CdP2 (Pna21), Fe substituting for Cd, 12.5% Fe by PBEsol+DMFT => maximum PM-phase persistent d-shell moment 3.802 μ_B, maximum short-time (τ = 0) d-shell moment 3.846 μ_B
cobalt pyroborate (Co2B2O5) (P-1, triclinic) by PBEsol+DMFT => maximum PM-phase persistent d-shell moment 2.896 μ_B, maximum short-time (τ = 0) d-shell moment 2.914 μ_B
ZrMn2P2 (I4/mmm, tetragonal), (100) slab, thickness t = 3.8 Å by PBEsol+DMFT => maximum PM-phase persistent d-shell moment 0.906 μ_B, maximum short-time (τ = 0) d-shell moment 2.131 μ_B, quasiparticle mass enhancement factor m*/m_b 1.945
cubic BaNbO3, Mo incorporated on the Nb sublattice, 1/8 substitution by PBEsol+DMFT => maximum PM-phase persistent d-shell moment 1.616 μ_B, maximum short-time (τ = 0) d-shell moment 2.253 μ_B
Zr2CoNi (P21/m, monoclinic), (100) slab, thickness t = 9.8 Å by PBEsol+DMFT => maximum PM-phase persistent d-shell moment 0.111 μ_B, maximum short-time (τ = 0) d-shell moment 1.432 μ_B, quasiparticle mass enhancement factor m*/m_b 1.097
Pt7Cu2 (P-31m, trigonal), Ni incorporated on the Cu sublattice, 1/6 substitution by PBEsol+DMFT => maximum PM-phase persistent d-shell moment 0.692 μ_B, maximum short-time (τ = 0) d-shell moment 1.079 μ_B
ZrNiCu4 (F-43m, cubic), vanadium incorporated on the Zr sublattice, 25% V doping by PBEsol+DMFT => maximum PM-phase persistent d-shell moment 1.423 μ_B, maximum short-time (τ = 0) d-shell moment 2.466 μ_B
Co7Ge (Pmm2, orthorhombic) by PBEsol+DMFT => maximum PM-phase persistent d-shell moment 0.732 μ_B, maximum short-time (τ = 0) d-shell moment 1.625 μ_B
Ti3O4 (I4/mmm) by PBEsol+DMFT => maximum PM-phase persistent d-shell moment 0.120 μ_B, maximum short-time (τ = 0) d-shell moment 1.417 μ_B
Y3NiIn3Sn2 (P-62m, hexagonal) by PBEsol+DMFT => maximum PM-phase persistent d-shell moment 0.119 μ_B, maximum short-time (τ = 0) d-shell moment 0.985 μ_B, quasiparticle mass enhancement factor m*/m_b 1.120
CaMn3V4O12 (Im-3) by PBEsol+DMFT => maximum PM-phase persistent d-shell moment 3.957 μ_B, maximum short-time (τ = 0) d-shell moment 4.027 μ_B
HfCoPt2 (I4/mmm, tetragonal) by PBEsol+DMFT => maximum PM-phase persistent d-shell moment 1.101 μ_B, maximum short-time (τ = 0) d-shell moment 1.663 μ_B, quasiparticle mass enhancement factor m*/m_b 2.879
Mn2GeS4 (Fd-3m), neutral S vacancy, 28-atom cell by PBEsol+DMFT => maximum PM-phase persistent d-shell moment 4.486 μ_B, maximum short-time (τ = 0) d-shell moment 4.533 μ_B
HfCrP (Pnma, orthorhombic), (001) slab, thickness t = 7.5 Å by PBEsol+DMFT => maximum PM-phase persistent d-shell moment 0.450 μ_B, maximum short-time (τ = 0) d-shell moment 2.067 μ_B, quasiparticle mass enhancement factor m*/m_b 1.299
NiPt, (001) surface slab, approximately 8 Å thick, with Fe on the outermost Ni sites by PBEsol+DMFT => maximum PM-phase persistent d-shell moment 2.900 μ_B, maximum short-time (τ = 0) d-shell moment 3.030 μ_B
H2MnAsO5 (C2/c, monoclinic), neutral Mn vacancy, 36-atom simulation cell by PBEsol+DMFT (remark: not the ground state) => maximum PM-phase persistent d-shell moment 2.985 μ_B, maximum short-time (τ = 0) d-shell moment 3.173 μ_B
Ta2TiO6 (Cm) by PBEsol+DMFT => maximum PM-phase persistent d-shell moment 0.139 μ_B, maximum short-time (τ = 0) d-shell moment 1.273 μ_B
CoPtNi2Al4 (P4mm, tetragonal), (110) slab, thickness t = 6.1 Å by PBEsol+DMFT => maximum PM-phase persistent d-shell moment 0.484 μ_B, maximum short-time (τ = 0) d-shell moment 1.422 μ_B, quasiparticle mass enhancement factor m*/m_b 1.516
Ti4Cu3O12 (Im-3), neutral Cu vacancy, 38-atom cell by PBEsol+DMFT => maximum PM-phase persistent d-shell moment 0.030 μ_B, maximum short-time (τ = 0) d-shell moment 0.815 μ_B
MnAu5In (P4/mmm, tetragonal) by PBEsol+DMFT => maximum PM-phase persistent d-shell moment 3.882 μ_B, maximum short-time (τ = 0) d-shell moment 3.959 μ_B
AlNbCN (P3m1, trigonal), B incorporated on the C sublattice, 1/9 substitution by PBEsol+DMFT => maximum PM-phase persistent d-shell moment 0.123 μ_B, maximum short-time (τ = 0) d-shell moment 1.621 μ_B
MAX-phase V2GaC by PBEsol+DMFT => maximum PM-phase persistent d-shell moment 0.147 μ_B, maximum short-time (τ = 0) d-shell moment 1.794 μ_B
Ba2CuSi2O7 (P-421m, tetragonal), N incorporated on the O sublattice (site 1 of 3), 1/28 substitution by PBEsol+DMFT => maximum PM-phase persistent d-shell moment 0.964 μ_B, maximum short-time (τ = 0) d-shell moment 0.988 μ_B
MnGaGe (P4/nmm, tetragonal), Ta incorporated on the Ge sublattice, 1/8 substitution by PBEsol+DMFT => maximum PM-phase persistent d-shell moment 2.633 μ_B, maximum short-time (τ = 0) d-shell moment 3.045 μ_B
InCrO2 (R-3m, rhombohedral), Ni incorporated on the Cr sublattice, 1/7 substitution by PBEsol+DMFT => maximum PM-phase persistent d-shell moment 2.914 μ_B, maximum short-time (τ = 0) d-shell moment 3.062 μ_B
RhPt4, (110) surface slab, slab thickness ca. 9 Å, Miller indices {210} in the underlying cubic lattice, Co substitution at the outermost Pt positions by PBEsol+DMFT => maximum PM-phase persistent d-shell moment 1.833 μ_B, maximum short-time (τ = 0) d-shell moment 2.022 μ_B, quasiparticle mass enhancement factor m*/m_b 4.311
Tl2MnCl2Br4 (I4/mmm, tetragonal), (101) slab, thickness t = 5.7 Å by PBEsol+DMFT => maximum PM-phase persistent d-shell moment 3.342 μ_B, maximum short-time (τ = 0) d-shell moment 3.546 μ_B
Ti5TaCo6 (Cmmm, orthorhombic), (010) slab, thickness t = 12.5 Å by PBEsol+DMFT => maximum PM-phase persistent d-shell moment 0.501 μ_B, maximum short-time (τ = 0) d-shell moment 1.652 μ_B, quasiparticle mass enhancement factor m*/m_b 1.633
wadsleyite (dimagnesium silicate), Ni incorporated on the Mg sublattice (site 2 of 3), 1/16 substitution by PBEsol+DMFT => maximum PM-phase persistent d-shell moment 1.879 μ_B, maximum short-time (τ = 0) d-shell moment 1.910 μ_B
ZrTiC (C2/m, monoclinic) by PBEsol+DMFT => maximum PM-phase persistent d-shell moment 0.114 μ_B, maximum short-time (τ = 0) d-shell moment 1.555 μ_B, quasiparticle mass enhancement factor m*/m_b 1.082
CrIrPt2 (P4/mmm, tetragonal) by PBEsol+DMFT => maximum PM-phase persistent d-shell moment 2.693 μ_B, maximum short-time (τ = 0) d-shell moment 3.190 μ_B
Ca7CuPt2O12 (C2, monoclinic), In incorporated on the Pt sublattice, 1/4 substitution by PBEsol+DMFT => maximum PM-phase persistent d-shell moment 0.804 μ_B, maximum short-time (τ = 0) d-shell moment 0.921 μ_B